First-principles data

r2SCAN ΔSCF predicts that a Hf atom (bonded to 5 O at 1.90 to 2.31 Å; 2.3 Å from the defect's centre; 3.0 Å into the monoclinic HfO2(010) from the electrode's outer plane) at an O vacancy (2.0 Å into the monoclinic HfO2(010) from the electrode's outer plane) in a stack of TiN(001)/monoclinic HfO2(010)/TiN(001) capacitor with excess oxygen (3.7 atoms/nm²) (remark: atoms' shifts narrowly missed their lab check; one small model of the interface; a lower structure may be missing; a final state screened by an electron from the metal, up to 1 eV under the poorly screened one; the oxide's binding energies are probably too high) has a Hf 4f BE shift vs. HfF4(g) (solid from EF, gas from E_vac) of -8.58 eV.